DFT results

Fe2NiTe2 (space group #72), sheet, number of layers: 2 by r2SCAN+D3(BJ) => electron work function 4.3 eV